Simulation summary

At the HSE06 hybrid DFT level, MgBe2Se3 in Cmc21 shows a volume per atom of 20 A^3/atom.

According to r2SCAN+rVV10, against HSE06's band edges, interstitial O in SnGe7Te8 in R3m has a distance of the deepest charge transition level from the closer band edge of 0.06 eV.

At the r2SCAN meta-GGA level, the (111) surface of RhInSb in Cmce (remark: on (111), O next to In, H to Rh) shows a r2SCAN E_act for surface dissociation of H2O (gas-phase initial state) of 0.33 eV, a ΔE‡_diss(H2O*, r²SCAN) of 0.82 eV and a H2O dissociation TS energy (r2SCAN) of 0.329 eV.

According to r2SCAN meta-GGA, a neutral tantalum vacancy (VTa) in MnTaO4 in P-1 (μ_Ta at the Ta-rich limit) has a ΔE_f of 11.2 eV.

At the r2SCAN meta-GGA level, the (10-11) surface of AlB2-type CrB2 in P6/mmm shows an E_surf of 2.1 J/m2.

At the r2SCAN meta-GGA level, Er3AlN in Pm-3m (remark: 4f levels left out) shows a calculated band gap of 0.0 eV.

At the r2SCAN+U level, the (10-14) ilmenite-type MgGeO3 surface shows an E_surf of 1.4 J/m2.

At the r2SCAN meta-GGA level, MgNi2F6 in P-31m shows a volume per atom of 11 A^3/atom.

At the r2SCAN meta-GGA level, Y2RhGa in P21/m shows a volume per atom of 23 A^3/atom.

According to an optimally tuned hybrid (PBE-based), Hg2SnSe4 in I-4 has an optimally tuned α_SR of 25.5 % and a quadratic spread of the Wannier function used to tune the functional of 3.89 Å².

At the r2SCAN meta-GGA level, AcIr3Ga2 in P6/mmm shows a heat of formation of -0.7 eV atom⁻¹.

According to r2SCAN meta-GGA, the (10-1) HfZr2C2 surface in C2/c has a work function φ of 3.2 eV.

At the r2SCAN meta-GGA level, the (010) Ag2HgSnTe3S surface in Cm (remark: on (010), next to Hg and Te) shows a r2SCAN E_act for surface dissociation of H2 (gas-phase initial state) of 1.098 eV and a H2 dissociation TS energy (r2SCAN) of 1.10 eV.

According to the study of a defect (r2SCAN+rVV10, along one configuration coordinate), sulfur-site antimony (SbS) in orthorhombic GeS has a FWHM of the defect emission band at 300 K of 0.25 eV and a Huang-Rhys factor of the defect of 10.9.

At the optB86b-vdW level, ZrTaS4 in P2/m shows a calculated band gap of 0.0 eV.

According to r2SCAN meta-GGA, Sc6As5S in C2/m has a calculated density of 4.67 g cm⁻³, a formation energy with respect to competing phases of -3 meV/atom, a cohesive energy of 5.16 eV atom⁻¹ and a density of states at the Fermi energy of 0.18 per eV per atom.

At the r2SCAN meta-GGA level, ThCu5Sn in Pnma shows a shear modulus μ of 51 GPa and a modulus of elasticity of 134 GPa.

At the the study of doping limits (r2SCAN, against HSE06's band edges) level, zircon-type TmVO4 shows an n-type Fermi-level limit below E_C of -0.86 eV and a p-type pinning level E_pin − E_VBM of 1.10 eV.

According to HSE06 hybrid DFT, PbRu15C64O64 in C2/m has a calculated band gap of 1.3 eV.

According to r2SCAN meta-GGA, Ti2MoIn in P4/mmm has a Wulff shape elongation of 1, a flatness of the equilibrium crystal shape of 1.2, a Wulff area ratio A_{hkl}/A_total for the dominant form of 23 %, an average surface energy of the equilibrium crystal shape of 2.01 J/m2, a formation energy ΔE_f for a 5 nm crystallite of -0.016 eV atom⁻¹ and a particle sphericity from the Wulff construction of 0.95.

At the r2SCAN meta-GGA level, LaPdCuSi2 in I-4m2 shows a bulk modulus B_0 of 121 GPa.

At the r2SCAN meta-GGA level, Ir2Ga in Pnma shows a minimum swap energy ΔE_swap over pairs of unlike atoms of 0.79 eV.

At the r2SCAN meta-GGA level, Li8TaNb7O24 in R3 shows a volume per atom of 11 A^3/atom.

At the r2SCAN meta-GGA level, the (100) Nd3IrSi2 surface in Pnma shows an E_surf of 1.1 J/m2.

According to r2SCAN+rVV10, Mg4ZnSe5 in P3m1 has a heat of formation of -1.3 eV atom⁻¹.

According to r2SCAN+D4, orthorhombic Sb2Se3 in Pnma has a heat of formation of -0.3 eV atom⁻¹. When Sb2Se3 (Pnma) is measured, the formation enthalpy is -30.5 kcal/mol (298 K, high-temperature calorimetry).

According to HSE06 hybrid DFT, YWN2 in C2/m has a calculated band gap of 0.0 eV.

At the an estimate of Ce³⁺'s light (r2SCAN+U ΔSCF and a learned potential's force constants, scaled to measurement) level, Gd(SeO3)Cl in Pnma shows an estimated Ce³⁺ 5d→4f emission energy of 3.49 eV.

According to r2SCAN meta-GGA, an isolated P impurity in Ti2NbC3 in Pnma has a solution energy of P on the C site of 0.29 eV, a heat of solution of phosphorus on the carbon sublattice at the solubility limit of 1.86 eV and a change in supercell volume on replacing one carbon atom with phosphorus of 9.7 Å^3.

According to r2SCAN+rVV10, Eu7Er8NbTe16 in R-3m has a bulk modulus B_0 of 57 GPa.

At the r2SCAN meta-GGA level, CePt2Au3 in P6/mmm (remark: the magnetic order is undecided) shows a largest site-resolved magnetic moment of 1.01 Bohr magnetons, a magnetization of 0.00 T and a Fermi-level spin polarization magnitude of 0.00 %.

According to r2SCAN meta-GGA, ZnZrNb2O8 in P2 has a heat of formation of -2.9 eV atom⁻¹.